First-principles data

According to PET-MAD-S 1.6 (machine-learned potential), Ti3VC3 (space group #63) has a formation energy per atom of -0.88 eV/atom.
According to r2SCAN meta-GGA, In3Te (space group #166) has a lattice parameter along the a axis of 4.187 angstrom and a cell length c of 23.28 angstrom.
According to MS-B86bl, neutral V_W (site 2 of 3) in ordered W0.75Mo0.25S0.25Se1.75 (space group #6) (24-atom supercell, elemental reference states) (remark: doubtful: it includes the strain energy of another functional's geometry) has an E_form of 4.74 eV.
At the HSE12 level, SmCo2B2 (space group #139) shows a density of electronic states g(E) within roughly 0.2 eV on either side of the Fermi level of 0.198 states/eV per atom, a spin polarisation in the vicinity of the Fermi level of 3.13 % and a maximum local spin moment of 5.078 μ_B.
According to DFT (PBEsol), Heusler UNi2Sn(110) surface (4.5 Å thick film) has an electron work function of 3.59 eV.
At the HSE06+D3 level, neutral V_S (site 1 of 2) in TiSn4S2Se8 (space group #156) (cell size N_atoms = 45) shows a mean outward NN displacement Δr around the defect of 0.089 angstrom and a maximum host-atom displacement of 0.604 angstrom.
At the DFT-LDA level, Ge_Zn in chalcopyrite ZnSnAs2 (space group #122) (1/8 substitution) (remark: doubtful: it includes the strain energy of another functional's geometry) shows an energy of substitution of 1.58 eV.
According to r2SCAN meta-GGA, Rh5Zn4Si(110) surface (space group #123) (4.2 Å thick film) has a mean nearest-neighbour (NN) spacing of 2.509 angstrom, a distance between the top and bottom atomic planes of the slab of 2.424 angstrom and a separation of the closest pair of atoms of 2.392 angstrom.